adsorbed Si2H6 on Ir(111) with preadsorbed F at 11.6 atoms/nm², 1.03 nm² cell
functional: RPBE//rev-vdW-DF2
remark: the same calculation in rev-vdW-DF2 missed its lab check on clean surfaces; a pose with a barely broken bond is lower; an adsorbate has partly split; an adsorbed state may be short-lived; it may split as it lands
E_ads (negative if bound): -1.88 eV

Ti(N(CH3)2)2Cl2 adsorbed on N/Ti-terminated TiN(100)
functional: r2SCAN+rVV10//rev-vdW-DF2
remark: the same calculation in rev-vdW-DF2 missed its lab check
E_ads (negative if bound): -3.93 eV
E_form (ref. Ti(s), CH4(g), NH3(g), HCl(g), H2(g)): -3.62 eV

NH3 adsorbed on the clean m-HfO2(-111) surface, coverage 0.76 per nm², intact
functional: RPA@PBEsol//r2SCAN+rVV10
remark: not checked against measurements
adsorption energy E_ads (negative = exothermic): -1.33 eV

SiCl3N(C(CH3)(NCH3))(CH3) adsorbed on Si-terminated MnP-type RhSi(011) (axes b < a < c)
functional: optB88-vdW//rev-vdW-DF2
remark: the same calculation in rev-vdW-DF2 missed its lab check; a lower, chelated state may have been missed
E_ads (negative if bound): -1.45 eV
formation energy with respect to gaseous CH4, NH3, SiH4, HCl and H2: -0.14 eV

SiF4 adsorbed on bare monoclinic ZrO2(-111), coverage 0.75 per nm², intact
functional: rev-vdW-DF2//r2SCAN+rVV10
remark: not checked against measurements; at best metastable, as a reacted form is lower in r2SCAN+rVV10
adsorption energy E_ads (negative = exothermic): -1.58 eV

SiH(CH3)3* on Mo(110)
functional: r2SCAN+rVV10//rev-vdW-DF2
remark: the same calculation in rev-vdW-DF2 missed its lab check; some starts fell apart, so it may be short-lived
E_ads (negative if bound): -0.55 eV
formation energy (gas-phase references: CH4, SiH4, H2): 0.19 eV

CF3COOH adsorbed on fluorinated α-Al2O3(0001), with 15.3 bridging F per nm², coverage 0.73 per nm², intact
functional: r2SCAN+rVV10
remark: not checked against measurements
adsorption energy E_ads (negative = exothermic): -0.36 eV

AlCl3 on bare C-type (bixbyite) Y2O3(111), coverage 0.52 per nm², intact
functional: rev-vdW-DF2//r2SCAN+rVV10
remark: not checked against measurements; counts from the monomer, though the vapour can be largely dimers; at best metastable, as a reacted form is lower in r2SCAN+rVV10
adsorption energy E_ads (negative = exothermic): -3.70 eV

HCOOH adsorbed on Cl-terminated Si(100)-(2×1) with one Cl per dimer atom, coverage 0.85 per nm², intact
functional: rev-vdW-DF2//r2SCAN+rVV10
remark: not checked against measurements; at best metastable, as a reacted form is lower in r2SCAN+rVV10
adsorption energy E_ads (negative = exothermic): -0.18 eV

Si(nPr)(OMe)3 adsorbed on α-cristobalite SiO2(101) with 2.4 OSiMe3 and 2.4 OH per nm², coverage 0.61 per nm², intact
functional: ωB97M-V//r2SCAN+rVV10
remark: not checked against measurements; distant slab atoms move, so it may depend on the cell's size; one of several forms of this termination
adsorption energy E_ads (negative = exothermic): -0.89 eV

AlHMe2 adsorbed on β-Si3N4(0001) with 6.0 NH2 and 6.0 NH per nm², coverage 0.67 per nm², intact
functional: rev-vdW-DF2//r2SCAN+rVV10
remark: not checked against measurements; counts from the monomer, though the vapour can be largely dimers
adsorption energy E_ads (negative = exothermic): -1.45 eV

AlMe3 adsorbed on Ru(0001), with a full layer of H in fcc hollows, coverage 0.99 per nm², intact
functional: vdW-DF2
remark: not checked against measurements; counts from the monomer, though the vapour can be largely dimers
adsorption energy E_ads (negative = exothermic): -0.47 eV

H2* on Si-terminated NiSi2(111)
functional: r2SCAN+rVV10//rev-vdW-DF2
remark: the same calculation in rev-vdW-DF2 missed its lab check
E_ads (negative if bound): -0.04 eV

SiMe3(NMe2) adsorbed on hydroxylated wurtzite ZnO(0001), with 5.6 bridging OH per nm², coverage 0.92 per nm², intact
functional: ωB97M-V//r2SCAN+rVV10
remark: not checked against measurements; the slab has an unscreened polarization field; a bond of the surface opens
adsorption energy E_ads (negative = exothermic): -0.99 eV

Ga(NMe2)3 adsorbed on bare amorphous InGaZnO4, coverage 0.86 per nm², intact
functional: HSE06-D3//r2SCAN+rVV10
remark: not checked against measurements; the gap nearly closes, so it's sensitive to the cell and method; one small patch, and a learned potential made the glass; counts from the monomer, though the vapour can be largely dimers; a bond of the surface opens
adsorption energy E_ads (negative = exothermic): -4.15 eV

adsorbed AlH(CH3)I on the Al-terminated γ-TiAl(110) surface
functional: r2SCAN+rVV10//rev-vdW-DF2
remark: the same calculation in rev-vdW-DF2 missed its lab check; some starts fell apart, so it may be short-lived; the slab's lower magnetic state isn't used
E_ads (negative if bound): -2.10 eV
formation energy relative to Al(s), CH4(g), HI(g) and H2(g): -1.93 eV